DFT results

DFT-r2SCAN gives SrCaPtAg [F-43m] an interband ε2 (3 eV) of 7.7 and an interband ε2 (5 eV) of 4.2.
DFT-r2SCAN gives WAlB4 [Immm] an interband ε2 (0.5 eV) of 40, an interband ε2 (0.75 eV) of 19, an interband ε2 (1 eV) of 17, an interband ε2 (1.25 eV) of 20, an interband ε2 (1.5 eV) of 16 and an interband ε2 (2 eV) of 11.
DFT-r2SCAN gives VMnSi4 [C2/m] an interband ε2 (0.5 eV) of 19, an interband ε2 (0.75 eV) of 17, an interband ε2 (1 eV) of 12, an interband ε2 (1.25 eV) of 11, an interband ε2 (1.5 eV) of 12 and an interband ε2 (2 eV) of 12.
DFT-r2SCAN gives SrMgAg2Au4 [R-3m] an interband ε2 (3 eV) of 5.5 and an interband ε2 (5 eV) of 4.1.
DFT-r2SCAN gives La3Au9Sn2 [Immm] an interband ε2 (0.5 eV) of 93, an interband ε2 (0.75 eV) of 73, an interband ε2 (1 eV) of 52, an interband ε2 (1.25 eV) of 36, an interband ε2 (1.5 eV) of 25 and an interband ε2 (2 eV) of 16.
r2SCAN+rVV10 gives Sr2Pt2Bi3 [C2/m] an interband ε2 (0.5 eV) of 77, an interband ε2 (0.75 eV) of 40, an interband ε2 (1 eV) of 27, an interband ε2 (1.25 eV) of 23, an interband ε2 (1.5 eV) of 22 and an interband ε2 (2 eV) of 20.
DFT-r2SCAN gives Rh4InAs3 [Imm2] an interband ε2 (3 eV) of 14 and an interband ε2 (5 eV) of 13.
DFT-r2SCAN gives Y2Pt4Ga3Sn [P-4m2] an interband ε2 (0.5 eV) of 68, an interband ε2 (0.75 eV) of 50, an interband ε2 (1 eV) of 37, an interband ε2 (1.25 eV) of 29, an interband ε2 (1.5 eV) of 25 and an interband ε2 (2 eV) of 14.
DFT-r2SCAN predicts that K3Hg11 [Immm] has an interband ε2 (0.5 eV) of 44, an interband ε2 (0.75 eV) of 20, an interband ε2 (1 eV) of 9.9, an interband ε2 (1.25 eV) of 12, an interband ε2 (1.5 eV) of 18 and an interband ε2 (2 eV) of 14.
DFT-r2SCAN gives Au2Ga2Sn [P63/mmc] an interband ε2 (0.5 eV) of 72, an interband ε2 (0.75 eV) of 51, an interband ε2 (1 eV) of 35, an interband ε2 (1.25 eV) of 38, an interband ε2 (1.5 eV) of 42 and an interband ε2 (2 eV) of 33.
r2SCAN+rVV10 predicts that AgMo6Se6 [C2/m] has an interband ε2 (0.5 eV) of 1.8, an interband ε2 (0.75 eV) of 2.1, an interband ε2 (1 eV) of 1.8, an interband ε2 (1.25 eV) of 1.8, an interband ε2 (1.5 eV) of 4.7 and an interband ε2 (2 eV) of 8.6.
DFT-r2SCAN predicts that BaPd2Sn5 [Immm] has an interband ε2 (3 eV) of 10 and an interband ε2 (5 eV) of 6.1.
DFT-r2SCAN gives Ca2InN [R-3m] an interband ε2 (3 eV) of 2.9 and an interband ε2 (5 eV) of 3.5.
DFT-r2SCAN gives V2FeCo [P4/mmm] an interband ε2 (3 eV) of 27 and an interband ε2 (5 eV) of 9.6.
DFT-r2SCAN predicts that Y5Pd4Au [P4/mmm] has an interband ε2 (3 eV) of 4.8 and an interband ε2 (5 eV) of 10.
DFT-r2SCAN gives Hf2Zr [I4/mmm] an interband ε2 (0.5 eV) of 31, an interband ε2 (0.75 eV) of 25, an interband ε2 (1 eV) of 31, an interband ε2 (1.25 eV) of 29, an interband ε2 (1.5 eV) of 23 and an interband ε2 (2 eV) of 14.
DFT-r2SCAN predicts that YCoAl11 [C2/m] has an interband ε2 (0.5 eV) of 157, an interband ε2 (0.75 eV) of 100, an interband ε2 (1 eV) of 72, an interband ε2 (1.25 eV) of 56, an interband ε2 (1.5 eV) of 42 and an interband ε2 (2 eV) of 31.
DFT-r2SCAN gives Mg2NiSn2 [C2/m] an interband ε2 (3 eV) of 19 and an interband ε2 (5 eV) of 6.4.
DFT-r2SCAN gives BaCuIn2Ge [I4mm] an interband ε2 (0.5 eV) of 25, an interband ε2 (0.75 eV) of 18, an interband ε2 (1 eV) of 11, an interband ε2 (1.25 eV) of 20, an interband ε2 (1.5 eV) of 24 and an interband ε2 (2 eV) of 25.
DFT-r2SCAN predicts that Mg2RhB6 [Pbam] has an interband ε2 (0.5 eV) of 2.9, an interband ε2 (0.75 eV) of 5.5, an interband ε2 (1 eV) of 6.6, an interband ε2 (1.25 eV) of 8.1, an interband ε2 (1.5 eV) of 11 and an interband ε2 (2 eV) of 15.
DFT-r2SCAN gives AmZnSbO [P4/nmm] an interband ε2 (0.5 eV) of 38, an interband ε2 (0.75 eV) of 15, an interband ε2 (1 eV) of 6.7, an interband ε2 (1.25 eV) of 3.6, an interband ε2 (1.5 eV) of 3.2 and an interband ε2 (2 eV) of 4.6.
DFT-r2SCAN gives MgPt4Zn8 [I4/mmm] an interband ε2 (0.5 eV) of 75, an interband ε2 (0.75 eV) of 28, an interband ε2 (1 eV) of 17, an interband ε2 (1.25 eV) of 12, an interband ε2 (1.5 eV) of 8.4 and an interband ε2 (2 eV) of 7.5.
DFT-r2SCAN predicts that CaNi2Si3 [Cmcm] has an interband ε2 (3 eV) of 14 and an interband ε2 (5 eV) of 9.1.
DFT-r2SCAN gives NiPtGe2 [P21/m] an interband ε2 (0.5 eV) of 49, an interband ε2 (0.75 eV) of 29, an interband ε2 (1 eV) of 19, an interband ε2 (1.25 eV) of 21, an interband ε2 (1.5 eV) of 22 and an interband ε2 (2 eV) of 20.